r2SCAN+rVV10 predicts that trigonal TiSe<sub>2</sub>O<sub>6</sub> [P-3, trigonal] has a D<sub>calc</sub> of 4.01 g/cm^3, an energy relative to the most stable decomposition products of 46 meV per atom and a crystal binding energy relative to isolated atoms of 4.68 eV/atom. r2SCAN predicts that tetragonal Mg<sub>6</sub>N<sub>2</sub>Te<sub>3</sub> [I4/mmm, tetragonal] has a D<sub>calc</sub> of 4.30 g/cm^3 and a crystal binding energy relative to isolated atoms of 3.31 eV/atom. r2SCAN+rVV10 gives BaPdS2 [Cmcm] a D<sub>calc</sub> of 5.05 g/cm^3, an energy relative to the most stable decomposition products of 15 meV per atom and a crystal binding energy relative to isolated atoms of 4.65 eV/atom. r2SCAN gives CaAl2Si2-type Mg<sub>2</sub>BaAs<sub>2</sub> [P-3m1, trigonal] a D<sub>calc</sub> of 4.13 g/cm^3, an energy relative to the most stable decomposition products of -123 meV per atom and a crystal binding energy relative to isolated atoms of 3.39 eV/atom. rev-vdW-DF2 gives 6R-lead(II) iodide a D<sub>calc</sub> of 5.97 g/cm^3 and an energy relative to the most stable decomposition products of -632 meV per atom. As measured, PbI2 (P-3m1) has a density of 6.16 g/cm³ (specific gravity). r2SCAN+D4 gives monoclinic BiOBr<sub>2</sub> [C2/m, monoclinic] a D<sub>calc</sub> of 6.53 g/cm^3 and an energy relative to the most stable decomposition products of 23 meV per atom. PBE gives hexagonal Li-Hg compound Li<sub>3</sub>Hg [P6<sub>3</sub>/mmc, hexagonal] a D<sub>calc</sub> of 5.13 g/cm^3, an energy relative to the most stable decomposition products of 8 meV per atom, a crystal binding energy relative to isolated atoms of 1.53 eV/atom and a density of states at the Fermi level of 0.37 per eV per atom. r2SCAN gives Li3SrCuN2 [Imma] a D<sub>calc</sub> of 3.46 g/cm^3, an energy relative to the most stable decomposition products of 17 meV per atom and a crystal binding energy relative to isolated atoms of 3.35 eV/atom. r2SCAN gives hexagonal sodium zinc arsenide NaZnAs [P6<sub>3</sub>/mmc, hexagonal] a D<sub>calc</sub> of 4.17 g/cm^3, an energy relative to the most stable decomposition products of -94 meV per atom and a crystal binding energy relative to isolated atoms of 2.35 eV/atom. r2SCAN gives hexagonal Al<sub>3</sub>BC [P6<sub>3</sub>/mmc, hexagonal] a D<sub>calc</sub> of 2.85 g/cm^3 and a crystal binding energy relative to isolated atoms of 5.11 eV/atom. r2SCAN predicts that monoclinic Sr-Hg-Bi compound SrHg<sub>3</sub>Bi [Cm, monoclinic] has a D<sub>calc</sub> of 9.95 g/cm^3, a crystal binding energy relative to isolated atoms of 1.47 eV/atom and a density of states at the Fermi level of 0.19 per eV per atom. r2SCAN predicts that tetragonal lanthanum nickel nitride La<sub>4</sub>NiN<sub>4</sub> [I4/mmm, tetragonal] has a D<sub>calc</sub> of 6.96 g/cm^3, an energy relative to the most stable decomposition products of -2 meV per atom, a crystal binding energy relative to isolated atoms of 5.77 eV/atom and a density of states at the Fermi level of 0.28 per eV per atom. r2SCAN gives rhombohedral cesium sodium thallium fluoride Cs<sub>2</sub>NaTlF<sub>6</sub> [R-3m, rhombohedral] a D<sub>calc</sub> of 5.30 g/cm^3 and a crystal binding energy relative to isolated atoms of 3.65 eV/atom. r2SCAN predicts that orthorhombic OsOCl<sub>2</sub> [Immm, orthorhombic] has a D<sub>calc</sub> of 5.95 g/cm^3, an energy relative to the most stable decomposition products of -66 meV per atom and a crystal binding energy relative to isolated atoms of 4.24 eV/atom. r2SCAN+rVV10 gives tetragonal Ag<sub>2</sub>SiP<sub>2</sub> [I-42d, tetragonal] a D<sub>calc</sub> of 5.61 g/cm^3, an energy relative to the most stable decomposition products of -8 meV per atom and a crystal binding energy relative to isolated atoms of 3.76 eV/atom. LDA predicts that tetragonal SnTh<sub>2</sub>ON [I-4m2, tetragonal] has a D<sub>calc</sub> of 9.83 g/cm^3 and a density of states at the Fermi level of 0.20 per eV per atom. r2SCAN+D4 gives orthorhombic CNBr [Pmmn, orthorhombic] a D<sub>calc</sub> of 2.66 g/cm^3 and an energy relative to the most stable decomposition products of 525 meV per atom. In the lab, it shows a density of 2.005 g/cm³. r2SCAN predicts that orthorhombic Ti-Nb-Hg-In compound Ti<sub>3</sub>Nb<sub>3</sub>HgIn [Pmm2, orthorhombic] has a D<sub>calc</sub> of 8.36 g/cm^3, an energy relative to the most stable decomposition products of 22 meV per atom and a density of states at the Fermi level of 0.90 per eV per atom. r2SCAN predicts that cubic ruthenium cadmium telluride Ru<sub>2</sub>CdTe [Fm-3m, cubic] has a D<sub>calc</sub> of 11.13 g/cm^3, an energy relative to the most stable decomposition products of 585 meV per atom, a crystal binding energy relative to isolated atoms of 3.68 eV/atom and a density of states at the Fermi level of 0.28 per eV per atom. r2SCAN+rVV10 predicts that tetragonal Na-Pb-Sn compound NaPb<sub>2</sub>Sn [P4/mmm, tetragonal] has a D<sub>calc</sub> of 8.32 g/cm^3, an energy relative to the most stable decomposition products of 26 meV per atom, a crystal binding energy relative to isolated atoms of 2.83 eV/atom and a density of states at the Fermi level of 0.52 per eV per atom. r2SCAN gives tetragonal lithium palladium telluride LiPdTe [P4/nmm, tetragonal] a D<sub>calc</sub> of 6.83 g/cm^3, a crystal binding energy relative to isolated atoms of 3.33 eV/atom and a density of states at the Fermi level of 0.519 per eV per atom. BEEF-vdW gives orthorhombic yttrium ruthenium phosphide YRuP [Pnma, orthorhombic] a D<sub>calc</sub> of 7.10 g/cm^3 and a density of states at the Fermi level of 0.49 per eV per atom. r2SCAN+rVV10 predicts that orthorhombic Na<sub>5</sub>SbS<sub>4</sub>I<sub>2</sub> [Amm2, orthorhombic] has a D<sub>calc</sub> of 2.98 g/cm^3, an energy relative to the most stable decomposition products of 54 meV per atom and a crystal binding energy relative to isolated atoms of 3.04 eV/atom. r2SCAN+rVV10 gives rhombohedral titanium tin sulfide TiSnS<sub>2</sub> [R-3m, rhombohedral] a D<sub>calc</sub> of 4.58 g/cm^3, an energy relative to the most stable decomposition products of 31 meV per atom, a crystal binding energy relative to isolated atoms of 4.78 eV/atom and a density of states at the Fermi level of 0.56 per eV per atom. r2SCAN+rVV10 predicts that Na2TiAs2 [Ibam] has a D<sub>calc</sub> of 3.21 g/cm^3, an energy relative to the most stable decomposition products of 78 meV per atom and a crystal binding energy relative to isolated atoms of 3.36 eV/atom. r2SCAN gives Na2PdO2 [Immm] a D<sub>calc</sub> of 4.55 g/cm^3, an energy relative to the most stable decomposition products of -78 meV per atom and a crystal binding energy relative to isolated atoms of 3.62 eV/atom. Experiment gives Na2PdO2 (orthorhombic) a density of 4.6 g/cm³ (X-ray density, X-ray diffraction). optB86b-vdW gives rhombohedral BiSbTe<sub>2</sub>S [R3m, rhombohedral] a D<sub>calc</sub> of 6.70 g/cm^3 and an energy relative to the most stable decomposition products of 0 meV per atom. r2SCAN predicts that monoclinic rubidium thallium bismuth sulfide RbTlBi<sub>2</sub>S<sub>4</sub> [C2, monoclinic] has a D<sub>calc</sub> of 5.50 g/cm^3, an energy relative to the most stable decomposition products of 54 meV per atom and a crystal binding energy relative to isolated atoms of 3.05 eV/atom. optB86b-vdW gives LiCu5Br6 [P3m1] a D<sub>calc</sub> of 4.99 g/cm^3 and an energy relative to the most stable decomposition products of 57 meV per atom. r2SCAN+rVV10 gives Y4Ir3Cl2 [I4/mmm] a D<sub>calc</sub> of 8.91 g/cm^3, a crystal binding energy relative to isolated atoms of 6.08 eV/atom and a density of states at the Fermi level of 0.331 per eV per atom. r2SCAN+rVV10 predicts that monoclinic Sn<sub>2</sub>NaSbS<sub>4</sub> [Cm, monoclinic] has a D<sub>calc</sub> of 4.27 g/cm^3, an energy relative to the most stable decomposition products of 35 meV per atom and a crystal binding energy relative to isolated atoms of 3.53 eV/atom. r2SCAN gives tetragonal ZrScPS [P4/mmm, tetragonal] a D<sub>calc</sub> of 4.55 g/cm^3, an energy relative to the most stable decomposition products of 64 meV per atom, a crystal binding energy relative to isolated atoms of 5.79 eV/atom and a density of states at the Fermi level of 0.48 per eV per atom.